Calculated properties

Within SevenNet-0+D3(BJ) (machine-learned potential), WSeTe (P-3m1) is found to have an average volume per atom of 22.4 Å³/atom. Within CHGNet 0.3.0 (machine-learned potential), TiNb3O8 (Immm) (-1% biaxial strain in the (001) plane) is found to have an average volume per atom of 11.7 Å³/atom.